Q: What does r²SCAN+rVV10 give for the reaction PH2(tBu) → PH(tBu)* + H* (opening one of the surface's Si-O bonds; PH2(tBu) = (tert-butyl)phosphine) on SiO2 (amorphous, dried, strained exposed Si, 1.4 free OH/nm²) (1.45 nm² supercell) (remark: one patch of a glass that a learned potential made; the slab has a lower form)?
A: The P–O bond length of the newly formed bond in the product is 1.60 angstrom and the H–Si bond length of the newly formed bond in the product is 1.48 angstrom.

Task: estimate the r²SCAN+rVV10 result for the reaction O-H* + PH3 → O-PH2* + H2 on amorphous HfO2 with 6.7 OH per 100 Å² of surface (1.19 nm² supercell) (remark: one patch of a glass that a learned potential made).
Answer: P–O bond length of the newly formed bond in the product 1.60 angstrom